Relaxed structures from a DFT study of a neutral S atom on Si's site in clean Si(001)-2×1, calculated in a cell of four dimers

They can include metastable forms and reference structures, such as a clean host or a free molecule. Learned potentials proposed many of the starting structures, and made any amorphous part.

A slab (H16SSi111, net moment 1 μB), relaxed in r2SCAN+rVV10 with the first 32 atoms held:
128
Lattice="10.8716 0 0 0 10.8716 0 0 0 32.5" pbc="T T F"
H 3.276 0.558 6
H 8.711 0.558 6
H 4.878 2.16 6
H 10.314 2.16 6
H 0.558 3.276 6
H 5.994 3.276 6
H 2.16 4.878 6
H 7.596 4.878 6
H 3.276 5.994 6
H 8.711 5.994 6
H 4.878 7.596 6
H 10.314 7.596 6
H 0.558 8.711 6
H 5.994 8.711 6
H 2.16 10.314 6
H 7.596 10.314 6
Si 4.077 1.359 6.968
Si 9.513 1.359 6.968
Si 1.359 4.077 6.968
Si 6.795 4.077 6.968
Si 4.077 6.795 6.968
Si 9.513 6.795 6.968
Si 1.359 9.513 6.968
Si 6.795 9.513 6.968
Si 0 0 8.327
Si 5.436 0 8.327
Si 2.718 2.718 8.327
Si 8.154 2.718 8.327
Si 0 5.436 8.327
Si 5.436 5.436 8.327
Si 2.718 8.154 8.327
Si 8.154 8.154 8.327
Si 1.359 1.358 9.682
Si 6.793 1.362 9.683
Si 4.081 4.075 9.682
Si 9.517 4.075 9.683
Si 1.359 6.794 9.686
Si 6.792 6.798 9.683
Si 4.076 9.513 9.682
Si 9.511 9.512 9.686
Si 8.153 0.009 11.038
Si 0.008 2.718 11.044
Si 5.43 2.712 11.048
Si 2.728 5.435 11.038
Si 8.15 5.432 11.032
Si 10.867 8.149 11.046
Si 5.436 8.162 11.044
Si 2.713 10.867 11.039
Si 4.066 1.349 12.406
Si 9.515 1.362 12.399
Si 1.381 4.07 12.398
Si 6.794 4.077 12.395
Si 4.08 6.798 12.399
Si 9.501 6.784 12.396
Si 1.357 9.511 12.4
Si 6.788 9.534 12.399
Si 0.001 5.419 13.736
Si 8.139 8.156 13.738
Si 0 0.003 13.757
Si 5.412 0 13.78
Si 2.721 2.699 13.781
Si 8.151 2.721 13.755
Si 5.442 5.437 13.755
Si 2.716 8.15 13.758
Si 1.347 1.348 15.147
Si 6.8 1.366 15.121
Si 4.087 4.089 15.123
Si 9.534 4.056 15.105
Si 1.344 6.783 15.089
Si 6.779 6.817 15.109
Si 4.062 9.496 15.147
Si 9.506 9.502 15.088
Si 8.308 5.584 16.337
Si 2.682 5.413 16.446
Si 10.868 8.152 16.436
Si 8.128 10.835 16.443
Si 5.368 2.651 16.486
Si 10.847 2.7 16.511
Si 5.416 8.128 16.513
Si 2.696 10.849 16.508
Si 9.438 1.32 17.817
Si 1.353 4.074 17.842
Si 4.034 6.725 17.824
Si 9.549 6.833 17.844
Si 1.315 9.473 17.837
Si 6.791 9.508 17.841
Si 4.05 1.333 17.879
S 6.629 3.915 17.939
Si 8.071 2.615 19.247
Si 2.682 2.699 19.208
Si 0.013 5.453 19.194
Si 2.661 8.085 19.199
Si 8.145 8.143 19.191
Si 10.771 10.796 19.198
Si 5.441 10.861 19.21
Si 5.302 5.338 19.261
Si 9.455 4.08 20.428
Si 6.77 6.716 20.435
Si 1.289 1.3 20.459
Si 4.043 9.476 20.46
Si 6.737 1.316 20.691
Si 3.992 3.984 20.695
Si 1.335 6.773 20.664
Si 9.453 9.457 20.662
Si 10.788 2.667 21.751
Si 8.105 5.389 21.802
Si 5.376 8.072 21.756
Si 2.667 10.825 21.782
Si 5.384 2.667 22.093
Si 2.658 5.391 22.065
Si 10.826 8.113 22.06
Si 8.11 10.819 22.066
Si 4.016 1.159 23.315
Si 9.597 1.327 23.301
Si 1.136 4.021 23.274
Si 6.748 4.178 23.319
Si 9.469 6.605 23.309
Si 4.174 6.74 23.3
Si 6.596 9.437 23.274
Si 1.313 9.612 23.304
Si 1.959 1.973 23.983
Si 8.804 3.379 24.01
Si 7.407 7.394 23.989
Si 3.361 8.791 23.991
Si 0.4 0.416 24.729
Si 4.936 10.343 24.717
Si 10.378 4.941 24.755
Si 5.835 5.842 24.758

A slab (H16SSi111), relaxed in r2SCAN+rVV10 with the first 32 atoms held:
128
Lattice="10.8716 0 0 0 10.8716 0 0 0 32.5" pbc="T T F"
H 3.276 0.558 6
H 8.711 0.558 6
H 4.878 2.16 6
H 10.314 2.16 6
H 0.558 3.276 6
H 5.994 3.276 6
H 2.16 4.878 6
H 7.596 4.878 6
H 3.276 5.994 6
H 8.711 5.994 6
H 4.878 7.596 6
H 10.314 7.596 6
H 0.558 8.711 6
H 5.994 8.711 6
H 2.16 10.314 6
H 7.596 10.314 6
Si 4.077 1.359 6.968
Si 9.513 1.359 6.968
Si 1.359 4.077 6.968
Si 6.795 4.077 6.968
Si 4.077 6.795 6.968
Si 9.513 6.795 6.968
Si 1.359 9.513 6.968
Si 6.795 9.513 6.968
Si 0 0 8.327
Si 5.436 0 8.327
Si 2.718 2.718 8.327
Si 8.154 2.718 8.327
Si 0 5.436 8.327
Si 5.436 5.436 8.327
Si 2.718 8.154 8.327
Si 8.154 8.154 8.327
Si 1.359 1.358 9.681
Si 6.795 1.36 9.686
Si 4.077 4.077 9.686
Si 9.515 4.074 9.681
Si 1.359 6.794 9.687
Si 6.793 6.797 9.681
Si 4.076 9.512 9.681
Si 9.512 9.513 9.688
Si 8.154 0.004 11.047
Si 0.004 2.716 11.04
Si 5.434 2.716 11.047
Si 2.72 5.436 11.047
Si 8.152 5.434 11.031
Si 5.435 8.158 11.039
Si 10.87 8.152 11.047
Si 2.717 10.87 11.036
Si 4.071 1.352 12.399
Si 9.519 1.362 12.401
Si 1.362 4.069 12.404
Si 6.799 4.08 12.396
Si 4.081 6.801 12.4
Si 9.504 6.785 12.394
Si 1.362 9.515 12.398
Si 6.788 9.518 12.401
Si 8.143 8.143 13.747
Si 0.005 0.002 13.758
Si 5.421 0.002 13.769
Si 2.717 2.699 13.768
Si 8.161 2.728 13.756
Si 5.442 5.439 13.754
Si 10.86 5.426 13.752
Si 2.725 8.161 13.756
Si 1.353 1.351 15.143
Si 6.81 1.362 15.104
Si 4.08 4.084 15.102
Si 9.522 4.065 15.135
Si 1.355 6.791 15.083
Si 6.776 6.806 15.127
Si 4.072 9.512 15.141
Si 9.508 9.501 15.085
Si 5.37 2.648 16.442
Si 2.698 5.423 16.434
Si 8.245 5.539 16.434
Si 10.867 8.144 16.427
Si 8.146 10.85 16.439
Si 10.867 2.709 16.513
Si 5.429 8.151 16.509
Si 2.71 10.863 16.508
Si 9.472 1.321 17.815
S 6.72 3.995 17.836
Si 1.376 4.09 17.836
Si 4.049 6.743 17.805
Si 1.326 9.471 17.823
Si 6.812 9.526 17.837
Si 4.079 1.356 17.867
Si 9.555 6.833 17.854
Si 8.113 2.611 19.249
Si 2.74 2.743 19.198
Si 0.022 5.45 19.192
Si 5.373 5.402 19.221
Si 2.662 8.075 19.188
Si 8.197 8.196 19.195
Si 10.83 10.828 19.188
Si 5.442 10.865 19.198
Si 1.354 1.342 20.439
Si 9.475 4.075 20.436
Si 6.829 6.763 20.421
Si 4.044 9.465 20.44
Si 6.73 1.314 20.671
Si 4.085 4.04 20.658
Si 1.334 6.761 20.656
Si 9.521 9.515 20.658
Si 10.833 2.679 21.742
Si 5.408 8.093 21.736
Si 8.138 5.411 21.792
Si 2.7 10.841 21.765
Si 2.711 5.415 22.039
Si 8.136 10.847 22.046
Si 5.417 2.691 22.08
Si 10.859 8.132 22.053
Si 3.905 1.32 23.295
Si 9.495 1.482 23.286
Si 1.332 3.897 23.251
Si 6.929 4.056 23.306
Si 9.352 6.778 23.298
Si 4.077 6.901 23.286
Si 6.77 9.312 23.251
Si 1.492 9.49 23.291
Si 0.676 0.669 23.98
Si 10.16 4.719 23.966
Si 6.127 6.109 24.006
Si 4.722 10.134 23.969
Si 2.23 2.243 24.709
Si 8.608 3.153 24.736
Si 7.686 7.688 24.742
Si 3.165 8.574 24.714

A slab (H16SSi111, net moment 1 μB), relaxed in r2SCAN+rVV10 with the first 32 atoms held:
128
Lattice="10.8716 0 0 0 10.8716 0 0 0 32.5" pbc="T T F"
H 3.276 0.558 6
H 8.711 0.558 6
H 4.878 2.16 6
H 10.314 2.16 6
H 0.558 3.276 6
H 5.994 3.276 6
H 2.16 4.878 6
H 7.596 4.878 6
H 3.276 5.994 6
H 8.711 5.994 6
H 4.878 7.596 6
H 10.314 7.596 6
H 0.558 8.711 6
H 5.994 8.711 6
H 2.16 10.314 6
H 7.596 10.314 6
Si 4.077 1.359 6.968
Si 9.513 1.359 6.968
Si 1.359 4.077 6.968
Si 6.795 4.077 6.968
Si 4.077 6.795 6.968
Si 9.513 6.795 6.968
Si 1.359 9.513 6.968
Si 6.795 9.513 6.968
Si 0 0 8.327
Si 5.436 0 8.327
Si 2.718 2.718 8.327
Si 8.154 2.718 8.327
Si 0 5.436 8.327
Si 5.436 5.436 8.327
Si 2.718 8.154 8.327
Si 8.154 8.154 8.327
Si 1.359 1.358 9.682
Si 6.792 1.363 9.682
Si 4.08 4.075 9.683
Si 9.516 4.074 9.683
Si 1.359 6.793 9.686
Si 6.792 6.799 9.683
Si 4.076 9.512 9.682
Si 9.511 9.513 9.686
Si 8.153 0.01 11.038
Si 0.008 2.718 11.044
Si 5.43 2.712 11.048
Si 2.727 5.435 11.039
Si 8.15 5.432 11.032
Si 10.867 8.149 11.046
Si 5.436 8.162 11.044
Si 2.714 10.867 11.039
Si 4.067 1.349 12.406
Si 9.515 1.362 12.4
Si 1.38 4.07 12.4
Si 6.795 4.077 12.395
Si 4.08 6.797 12.399
Si 9.502 6.783 12.396
Si 1.357 9.511 12.4
Si 6.788 9.535 12.398
Si 0.003 5.422 13.738
Si 8.137 8.155 13.736
Si 5.417 0.004 13.782
Si 2.718 2.695 13.781
Si 8.155 2.725 13.756
Si 5.439 5.434 13.755
Si 2.721 8.154 13.757
Si 10.868 10.87 13.758
Si 1.342 1.344 15.147
Si 6.806 1.37 15.123
Si 4.084 4.082 15.121
Si 9.534 4.062 15.11
Si 1.349 6.788 15.088
Si 6.775 6.816 15.105
Si 4.066 9.501 15.147
Si 9.501 9.498 15.089
Si 8.299 5.587 16.34
Si 2.681 5.41 16.443
Si 10.869 8.15 16.436
Si 8.13 10.835 16.446
Si 5.368 2.649 16.486
Si 10.846 2.698 16.513
Si 5.418 8.128 16.511
Si 2.695 10.849 16.509
Si 9.443 1.315 17.824
Si 1.354 4.073 17.841
Si 4.037 6.72 17.817
Si 9.55 6.83 17.843
Si 1.319 9.468 17.837
Si 6.792 9.506 17.842
Si 4.05 1.332 17.879
S 6.63 3.909 17.942
Si 2.707 2.723 19.21
Si 5.332 5.353 19.247
Si 10.861 5.427 19.191
Si 2.643 8.052 19.198
Si 8.171 8.166 19.193
Si 5.416 10.835 19.207
Si 10.803 10.814 19.199
Si 8.055 2.582 19.262
Si 9.433 4.052 20.435
Si 6.797 6.738 20.428
Si 1.322 1.324 20.46
Si 4.017 9.443 20.459
Si 6.702 1.273 20.695
Si 4.033 4.019 20.691
Si 1.303 6.734 20.663
Si 9.492 9.487 20.663
Si 10.79 2.658 21.755
Si 8.105 5.387 21.802
Si 5.384 8.071 21.752
Si 2.67 10.82 21.782
Si 5.384 2.665 22.091
Si 2.664 5.392 22.067
Si 10.831 8.106 22.061
Si 8.11 10.811 22.064
Si 3.876 1.298 23.314
Si 9.459 1.454 23.299
Si 1.283 3.876 23.274
Si 6.893 4.029 23.318
Si 9.324 6.749 23.309
Si 4.044 6.881 23.301
Si 6.739 9.289 23.274
Si 1.459 9.466 23.304
Si 0.64 0.643 23.99
Si 10.111 4.685 23.988
Si 6.097 6.085 24.009
Si 4.692 10.114 23.982
Si 2.191 2.218 24.721
Si 3.136 8.556 24.731
Si 8.559 3.115 24.756
Si 7.658 7.658 24.754

A slab (H16SSi111), relaxed in r2SCAN+rVV10 with the first 32 atoms held:
128
Lattice="10.8716 0 0 0 10.8716 0 0 0 32.5" pbc="T T F"
H 3.276 0.558 6
H 8.711 0.558 6
H 4.878 2.16 6
H 10.314 2.16 6
H 0.558 3.276 6
H 5.994 3.276 6
H 2.16 4.878 6
H 7.596 4.878 6
H 3.276 5.994 6
H 8.711 5.994 6
H 4.878 7.596 6
H 10.314 7.596 6
H 0.558 8.711 6
H 5.994 8.711 6
H 2.16 10.314 6
H 7.596 10.314 6
Si 4.077 1.359 6.968
Si 9.513 1.359 6.968
Si 1.359 4.077 6.968
Si 6.795 4.077 6.968
Si 4.077 6.795 6.968
Si 9.513 6.795 6.968
Si 1.359 9.513 6.968
Si 6.795 9.513 6.968
Si 0 0 8.327
Si 5.436 0 8.327
Si 2.718 2.718 8.327
Si 8.154 2.718 8.327
Si 0 5.436 8.327
Si 5.436 5.436 8.327
Si 2.718 8.154 8.327
Si 8.154 8.154 8.327
Si 1.359 1.359 9.679
Si 6.798 1.363 9.687
Si 4.076 4.076 9.679
Si 9.504 4.078 9.684
Si 1.363 6.798 9.687
Si 6.795 6.795 9.674
Si 4.078 9.504 9.684
Si 9.514 9.514 9.688
Si 8.158 0.007 11.047
Si 5.418 2.714 11.042
Si 10.867 2.719 11.029
Si 2.714 5.418 11.042
Si 8.15 5.456 11.041
Si 5.456 8.15 11.041
Si 0.007 8.158 11.047
Si 2.719 10.867 11.029
Si 4.072 1.345 12.391
Si 9.518 1.375 12.394
Si 6.839 4.026 12.353
Si 1.345 4.071 12.391
Si 4.026 6.839 12.353
Si 9.516 6.797 12.396
Si 1.375 9.518 12.394
Si 6.797 9.516 12.396
Si 2.713 2.713 13.726
S 5.44 5.44 13.726
Si 8.171 8.171 13.739
Si 0.026 0.026 13.753
Si 8.169 2.731 13.776
Si 10.867 5.433 13.754
Si 2.731 8.169 13.776
Si 5.433 10.867 13.754
Si 1.377 1.377 15.138
Si 6.804 1.355 15.087
Si 4.041 4.041 15.098
Si 9.525 4.083 15.143
Si 1.355 6.804 15.087
Si 4.083 9.525 15.143
Si 9.531 9.531 15.085
Si 6.902 6.902 15.218
Si 8.173 0.01 16.434
Si 5.47 2.741 16.42
Si 2.741 5.469 16.42
Si 0.01 8.172 16.434
Si 2.731 0.021 16.506
Si 0.021 2.731 16.506
Si 8.177 5.438 16.517
Si 5.438 8.177 16.517
Si 9.503 1.347 17.826
Si 4.117 1.417 17.816
Si 1.417 4.117 17.816
Si 6.784 4.066 17.834
Si 4.066 6.783 17.833
Si 9.555 6.841 17.829
Si 1.347 9.504 17.825
Si 6.842 9.556 17.829
Si 5.511 0.084 19.178
Si 8.153 2.711 19.184
Si 2.763 2.763 19.185
Si 5.399 5.399 19.189
Si 0.083 5.51 19.178
Si 2.711 8.152 19.183
Si 8.193 8.193 19.186
Si 10.837 10.836 19.185
Si 1.361 1.361 20.426
Si 9.556 4.115 20.421
Si 6.794 6.795 20.429
Si 4.115 9.556 20.418
Si 6.835 1.401 20.654
Si 4.076 4.075 20.658
Si 1.401 6.835 20.653
Si 9.511 9.511 20.652
Si 5.454 8.178 21.75
Si 2.739 0.02 21.752
Si 0.022 2.739 21.754
Si 8.177 5.456 21.751
Si 8.173 0.018 22.05
Si 0.02 8.173 22.049
Si 5.458 2.738 22.053
Si 2.738 5.46 22.053
Si 4.095 1.227 23.284
Si 9.683 1.384 23.284
Si 1.229 4.093 23.286
Si 6.821 4.248 23.284
Si 9.527 6.664 23.286
Si 4.249 6.822 23.286
Si 6.662 9.528 23.284
Si 1.387 9.683 23.284
Si 2.042 2.041 23.995
Si 8.873 3.437 23.999
Si 7.474 7.475 24.003
Si 3.441 8.875 24.004
Si 0.476 0.474 24.726
Si 10.438 5.003 24.73
Si 5.907 5.907 24.731
Si 5.008 10.443 24.735

A slab (H16SSi111, net moment 1 μB), relaxed in r2SCAN+rVV10 with the first 32 atoms held:
128
Lattice="10.8716 0 0 0 10.8716 0 0 0 32.5" pbc="T T F"
H 3.276 0.558 6
H 8.711 0.558 6
H 4.878 2.16 6
H 10.314 2.16 6
H 0.558 3.276 6
H 5.994 3.276 6
H 2.16 4.878 6
H 7.596 4.878 6
H 3.276 5.994 6
H 8.711 5.994 6
H 4.878 7.596 6
H 10.314 7.596 6
H 0.558 8.711 6
H 5.994 8.711 6
H 2.16 10.314 6
H 7.596 10.314 6
Si 4.077 1.359 6.968
Si 9.513 1.359 6.968
Si 1.359 4.077 6.968
Si 6.795 4.077 6.968
Si 4.077 6.795 6.968
Si 9.513 6.795 6.968
Si 1.359 9.513 6.968
Si 6.795 9.513 6.968
Si 0 0 8.327
Si 5.436 0 8.327
Si 2.718 2.718 8.327
Si 8.154 2.718 8.327
Si 0 5.436 8.327
Si 5.436 5.436 8.327
Si 2.718 8.154 8.327
Si 8.154 8.154 8.327
Si 1.359 1.359 9.679
Si 6.798 1.363 9.687
Si 4.077 4.077 9.683
Si 9.505 4.077 9.683
Si 1.363 6.798 9.687
Si 6.794 6.794 9.678
Si 4.077 9.505 9.683
Si 9.513 9.513 9.687
Si 8.157 0.005 11.046
Si 5.423 2.713 11.044
Si 10.869 2.719 11.03
Si 2.713 5.423 11.044
Si 8.152 5.45 11.04
Si 0.005 8.157 11.046
Si 5.45 8.152 11.04
Si 2.719 10.869 11.03
Si 4.072 1.346 12.393
Si 9.52 1.37 12.394
Si 6.859 4.01 12.358
Si 1.346 4.072 12.393
Si 9.515 6.794 12.397
Si 4.01 6.859 12.358
Si 1.37 9.52 12.394
Si 6.794 9.515 12.397
Si 0.023 0.023 13.749
Si 2.719 2.719 13.73
S 5.447 5.447 13.737
Si 8.161 8.161 13.74
Si 8.176 2.72 13.778
Si 10.866 5.431 13.756
Si 2.72 8.176 13.778
Si 5.431 10.866 13.756
Si 1.376 1.376 15.138
Si 6.804 1.352 15.089
Si 4.055 4.055 15.108
Si 9.526 4.079 15.143
Si 1.352 6.804 15.089
Si 4.078 9.525 15.143
Si 9.526 9.527 15.087
Si 6.876 6.876 15.212
Si 8.169 0.006 16.436
Si 5.472 2.739 16.424
Si 2.739 5.472 16.424
Si 0.006 8.17 16.435
Si 2.727 0.018 16.507
Si 0.019 2.727 16.507
Si 8.17 5.428 16.515
Si 5.428 8.17 16.515
Si 9.5 1.343 17.828
Si 4.114 1.413 17.816
Si 1.414 4.113 17.816
Si 6.782 4.062 17.841
Si 4.062 6.782 17.842
Si 9.549 6.839 17.827
Si 1.343 9.501 17.828
Si 6.838 9.549 17.827
Si 5.504 0.076 19.176
Si 8.15 2.706 19.189
Si 2.76 2.759 19.186
Si 5.397 5.396 19.195
Si 0.077 5.504 19.175
Si 2.706 8.15 19.188
Si 8.188 8.188 19.187
Si 10.832 10.832 19.187
Si 1.357 1.357 20.426
Si 9.553 4.111 20.424
Si 6.792 6.792 20.436
Si 4.11 9.552 20.425
Si 6.828 1.394 20.654
Si 4.073 4.07 20.66
Si 1.395 6.828 20.652
Si 9.505 9.507 20.652
Si 2.733 0.017 21.755
Si 0.018 2.734 21.754
Si 8.176 5.452 21.756
Si 5.45 8.175 21.757
Si 8.166 0.016 22.049
Si 0.015 8.168 22.046
Si 5.452 2.732 22.057
Si 2.734 5.451 22.054
Si 4.084 1.223 23.29
Si 9.676 1.381 23.281
Si 1.226 4.084 23.288
Si 6.82 4.243 23.287
Si 9.528 6.661 23.286
Si 4.243 6.816 23.287
Si 6.658 9.528 23.288
Si 1.378 9.676 23.281
Si 2.025 2.025 23.997
Si 8.875 3.437 23.997
Si 7.48 7.48 23.998
Si 3.428 8.866 23.998
Si 0.457 0.458 24.73
Si 10.442 5.003 24.735
Si 5.914 5.913 24.726
Si 4.993 10.432 24.735

A slab (H16SSi111), relaxed in r2SCAN+rVV10 with the first 32 atoms held:
128
Lattice="10.8716 0 0 0 10.8716 0 0 0 32.5" pbc="T T F"
H 3.276 0.558 6
H 8.711 0.558 6
H 4.878 2.16 6
H 10.314 2.16 6
H 0.558 3.276 6
H 5.994 3.276 6
H 2.16 4.878 6
H 7.596 4.878 6
H 3.276 5.994 6
H 8.711 5.994 6
H 4.878 7.596 6
H 10.314 7.596 6
H 0.558 8.711 6
H 5.994 8.711 6
H 2.16 10.314 6
H 7.596 10.314 6
Si 4.077 1.359 6.968
Si 9.513 1.359 6.968
Si 1.359 4.077 6.968
Si 6.795 4.077 6.968
Si 4.077 6.795 6.968
Si 9.513 6.795 6.968
Si 1.359 9.513 6.968
Si 6.795 9.513 6.968
Si 0 0 8.327
Si 5.436 0 8.327
Si 2.718 2.718 8.327
Si 8.154 2.718 8.327
Si 0 5.436 8.327
Si 5.436 5.436 8.327
Si 2.718 8.154 8.327
Si 8.154 8.154 8.327
Si 1.359 1.359 9.679
Si 6.797 1.364 9.688
Si 4.078 4.077 9.684
Si 9.506 4.076 9.681
Si 1.364 6.797 9.688
Si 6.794 6.794 9.678
Si 4.076 9.506 9.682
Si 9.513 9.513 9.687
Si 8.155 0.004 11.045
Si 5.424 2.715 11.047
Si 10.868 2.717 11.031
Si 2.715 5.424 11.047
Si 8.154 5.448 11.037
Si 0.004 8.155 11.045
Si 5.448 8.154 11.037
Si 2.717 10.868 11.031
Si 4.071 1.346 12.394
Si 9.519 1.367 12.393
Si 6.87 4.008 12.359
Si 1.346 4.071 12.394
Si 9.515 6.791 12.395
Si 4.008 6.87 12.359
Si 1.366 9.519 12.393
Si 6.791 9.515 12.395
Si 0.01 0.01 13.748
Si 2.711 2.711 13.732
S 5.442 5.442 13.746
Si 8.146 8.146 13.734
Si 8.181 2.718 13.777
Si 10.867 5.432 13.755
Si 2.718 8.181 13.777
Si 5.431 10.867 13.756
Si 1.364 1.364 15.137
Si 6.806 1.354 15.088
Si 4.04 4.04 15.122
Si 9.528 4.078 15.142
Si 1.354 6.806 15.089
Si 4.077 9.528 15.142
Si 9.51 9.51 15.084
Si 6.846 6.846 15.19
Si 5.465 2.727 16.428
Si 2.727 5.464 16.428
Si 10.869 8.162 16.434
Si 8.162 10.869 16.434
Si 2.718 0.011 16.507
Si 0.011 2.718 16.507
Si 8.157 5.417 16.508
Si 5.417 8.157 16.508
Si 9.493 1.334 17.827
Si 4.105 1.401 17.818
Si 1.403 4.104 17.818
Si 6.774 4.052 17.842
Si 4.052 6.773 17.842
Si 9.535 6.831 17.822
Si 1.333 9.493 17.827
Si 6.83 9.536 17.822
Si 5.464 0.031 19.174
Si 8.111 2.664 19.189
Si 2.78 2.779 19.186
Si 5.417 5.416 19.193
Si 0.03 5.463 19.172
Si 2.664 8.111 19.187
Si 8.207 8.209 19.187
Si 10.852 10.854 19.188
Si 1.383 1.383 20.428
Si 9.506 4.065 20.425
Si 6.817 6.816 20.435
Si 4.064 9.505 20.424
Si 1.34 6.78 20.648
Si 6.781 1.34 20.652
Si 4.103 4.098 20.658
Si 9.533 9.538 20.653
Si 2.723 0.006 21.755
Si 0.008 2.725 21.757
Si 8.163 5.44 21.755
Si 5.439 8.161 21.754
Si 2.721 5.441 22.046
Si 0.002 8.159 22.047
Si 8.156 0.005 22.055
Si 5.444 2.718 22.054
Si 3.933 1.354 23.288
Si 9.523 1.518 23.287
Si 1.362 3.933 23.286
Si 6.956 4.085 23.285
Si 9.367 6.797 23.287
Si 4.084 6.949 23.28
Si 6.789 9.368 23.289
Si 1.511 9.522 23.282
Si 0.704 0.704 23.997
Si 10.186 4.75 24.001
Si 6.138 6.137 23.991
Si 4.731 10.167 23.999
Si 2.272 2.27 24.731
Si 8.62 3.183 24.734
Si 7.702 7.704 24.731
Si 3.163 8.6 24.731

A slab (H16SSi111, net moment 1 μB), relaxed in r2SCAN+rVV10 with the first 32 atoms held:
128
Lattice="10.8716 0 0 0 10.8716 0 0 0 32.5" pbc="T T F"
H 3.276 0.558 6
H 8.711 0.558 6
H 4.878 2.16 6
H 10.314 2.16 6
H 0.558 3.276 6
H 5.994 3.276 6
H 2.16 4.878 6
H 7.596 4.878 6
H 3.276 5.994 6
H 8.711 5.994 6
H 4.878 7.596 6
H 10.314 7.596 6
H 0.558 8.711 6
H 5.994 8.711 6
H 2.16 10.314 6
H 7.596 10.314 6
Si 4.077 1.359 6.968
Si 9.513 1.359 6.968
Si 1.359 4.077 6.968
Si 6.795 4.077 6.968
Si 4.077 6.795 6.968
Si 9.513 6.795 6.968
Si 1.359 9.513 6.968
Si 6.795 9.513 6.968
Si 0 0 8.327
Si 5.436 0 8.327
Si 2.718 2.718 8.327
Si 8.154 2.718 8.327
Si 0 5.436 8.327
Si 5.436 5.436 8.327
Si 2.718 8.154 8.327
Si 8.154 8.154 8.327
Si 1.359 1.359 9.679
Si 6.797 1.363 9.687
Si 4.078 4.077 9.684
Si 9.506 4.077 9.682
Si 1.363 6.797 9.687
Si 6.795 6.795 9.677
Si 4.076 9.506 9.682
Si 9.513 9.513 9.687
Si 8.156 0.005 11.046
Si 5.424 2.714 11.047
Si 10.868 2.718 11.031
Si 2.715 5.423 11.047
Si 8.153 5.449 11.038
Si 0.005 8.156 11.045
Si 5.449 8.153 11.038
Si 2.718 10.868 11.031
Si 4.071 1.346 12.393
Si 9.519 1.367 12.394
Si 6.866 4.01 12.358
Si 1.346 4.071 12.393
Si 9.515 6.792 12.395
Si 4.011 6.865 12.359
Si 1.368 9.518 12.394
Si 6.792 9.515 12.395
Si 0.012 0.011 13.749
Si 2.71 2.71 13.732
S 5.44 5.44 13.745
Si 8.149 8.149 13.735
Si 8.18 2.721 13.777
Si 10.868 5.432 13.756
Si 2.721 8.18 13.777
Si 5.432 10.868 13.755
Si 1.365 1.365 15.137
Si 6.807 1.356 15.089
Si 4.038 4.039 15.119
Si 9.528 4.079 15.142
Si 1.355 6.807 15.089
Si 4.079 9.528 15.143
Si 9.512 9.512 15.085
Si 6.855 6.855 15.195
Si 5.464 2.729 16.427
Si 2.729 5.465 16.427
Si 10.871 8.163 16.434
Si 8.163 10.871 16.434
Si 2.72 0.012 16.508
Si 0.012 2.72 16.507
Si 8.16 5.421 16.509
Si 5.421 8.16 16.51
Si 9.494 1.335 17.827
Si 4.106 1.404 17.819
Si 1.404 4.106 17.819
Si 6.775 4.054 17.84
Si 4.054 6.775 17.84
Si 9.539 6.832 17.824
Si 1.335 9.494 17.827
Si 6.832 9.539 17.824
Si 5.465 0.033 19.175
Si 8.111 2.666 19.188
Si 2.781 2.781 19.187
Si 5.418 5.418 19.193
Si 0.033 5.465 19.175
Si 2.666 8.112 19.188
Si 8.21 8.21 19.188
Si 10.854 10.854 19.188
Si 1.385 1.385 20.429
Si 9.506 4.065 20.425
Si 6.819 6.819 20.435
Si 4.065 9.507 20.425
Si 6.782 1.343 20.652
Si 4.102 4.102 20.659
Si 1.343 6.782 20.652
Si 9.537 9.537 20.654
Si 2.726 0.009 21.757
Si 0.007 2.725 21.757
Si 8.163 5.44 21.755
Si 5.44 8.163 21.756
Si 8.159 0.005 22.052
Si 5.444 2.722 22.052
Si 2.721 5.444 22.053
Si 0.005 8.159 22.053
Si 3.934 1.361 23.289
Si 9.524 1.515 23.287
Si 1.359 3.933 23.289
Si 6.954 4.087 23.285
Si 9.37 6.794 23.289
Si 4.086 6.954 23.286
Si 6.794 9.37 23.288
Si 1.516 9.525 23.287
Si 0.705 0.706 24.002
Si 10.177 4.74 24.003
Si 6.139 6.139 23.997
Si 4.742 10.18 24.004
Si 2.273 2.274 24.734
Si 8.609 3.172 24.736
Si 7.706 7.706 24.731
Si 3.175 8.612 24.734
